rev-vdW-DF2//r2SCAN+rVV10 gives the reaction Hf(HCOO)* + 3 F* → Hf vacancy + HfF3(HCOO)(g) at a top Hf atom (originally bonded to 5 F and 1 O) on amorphous HfO2 with 6.7 F per nm² (1.19 nm² cell) (remark: not checked against measurements; one patch of a glass that a learned potential made; the surface is metastable, as it has a lower form) a ΔE_des of the etch product of 3.78 eV.